DFT-PBE gives YSc2N3 [P-3m1] (-1% uniaxial strain along [0001]) a softest optical mode frequency at q = 0 (negative if unstable) of 147.6 1/cm.

MACE-MPA-0 (machine-learned potential) gives LaYSc2O6 [P-3m1] a softest optical mode frequency at q = 0 (negative if unstable) of 81.03 1/cm.

SevenNet-l3i5 (machine-learned potential) predicts that Ti3Sn [Pm-3m] (uniaxial [001] strain of +1.5%, laterally clamped) has a softest optical mode frequency at q = 0 (negative if unstable) of 90.23 1/cm.

PET-MAD-S 1.6+D3(BJ) (machine-learned potential) predicts that CuScCl2Br2 [Cm] has a softest optical mode frequency at q = 0 (negative if unstable) of 42.54 1/cm.

PET-OMAD-S (machine-learned potential) gives LiGeSi [R3m] a softest optical mode frequency at q = 0 (negative if unstable) of 241.5 1/cm.

MEAM (force field) predicts that hcp Li (biaxially strained by +3.6% in the (11-20) plane, cell otherwise fixed) has a softest optical mode frequency at q = 0 (negative if unstable) of 109.0 1/cm.

PET-OMAD-S (machine-learned potential) gives Hf2Zr2TiN5 [I4mm] a softest optical mode frequency at q = 0 (negative if unstable) of 94.02 1/cm.

PET-MAD-S 1.6+D3(BJ) (machine-learned potential) predicts that trigonal Te [P3121] has a softest optical mode frequency at q = 0 (negative if unstable) of 86.28 1/cm.